First-principles data

Compound	Space group	Method	Computed band gap Eg [eV]
tetragonal Y2Ru	I4/mcm	PBE	0.00